DFT results

DFT-PBE run on InSb (indium monoantimonide), (110) facet, 13.8-Å-thick slab finished: ionization energy = 4.49 eV; vs experimental value: ionisation energy = 4.77 eV (single crystal, (110) face, photoelectric threshold)